With DFT-HSE06, we obtain for neutral Rh_i in PdRh2Y5 (Fmmm) (32-atom cell, from the pure elements) (remark: doubtful: it includes the strain energy of another functional's geometry) an E_f of -0.8 eV.
Calculations on neutral O_i in Pd5YMgP2 (P4/mmm) (36-atom cell, from the pure elements) with SevenNet-0 (machine-learned potential) yield an E_f of -0.5 eV.
With r²SCAN+rVV10, we obtain for neutral V_Al in AlZn2MgCa (I-4m2) (25-atom cell, from the pure elements) an E_f of 1.6 eV.
With PET-OMat-S (machine-learned potential), we obtain for neutral Hf_Te in Hf3Te (P1) (32-atom cell, Hf-rich) an E_f of 0.6 eV.